formula & case & functional & remark & κ$_{lat}$(200 K) [W/m·K] & κ$_{lat}$(400 K) [W/m·K] & κ$_{lat}$(600 K) [W/m·K] \\
\hline
bromellite (beryllium monoxide) & N interstitial, charge state -1, free-carrier scattering neglected, defect concentration 1 × 10²⁰ cm⁻³, directionally averaged & r2SCAN + T-matrix and Boltzmann transport & this method missed its lab check on dopants that give free carriers; the defect's scattering is probably a little low & 215 & 126 & 90.9 \\
4H-carborundum & W at the C position, 4H, h-site C, charge +3, 1 unpaired electron, W relaxed away from the site like an interstitial beside a vacancy, defect density 1e20 cm⁻³, without free-carrier scattering, averaged over crystal directions & PBEsol (partly with r2SCAN force constants) + T-matrix and Boltzmann transport & the same calculation in r2SCAN missed its lab check on dopants that give free carriers; the defect's scattering is probably a little low; leaves out scattering by the defect's spin or reorientation; from a small supercell, whose images affect the defect strongly & 109 & 66.0 & 51.3 \\
aluminium antimonide & Zn interstitial, N$_{defect}$ = 1E+20 cm-3, zero defect charge & r2SCAN + T-matrix and Boltzmann transport & this method missed its lab check & 34.1 & 20.5 & 14.7 \\